Al1 I1 Pd4 Zn1 (P4/mmm) / DFT-r2SCAN / density: 8.47 g cm⁻³ / energy relative to competing phases: 174 meV/atom / atomisation energy per atom: 3.70 eV per atom / density of states at the Fermi energy: 0.25 per eV per atom
O7 Sc2 Ti2(021) surface (C2/m) / DFT-r2SCAN / γ_surf: 1.12 J m-2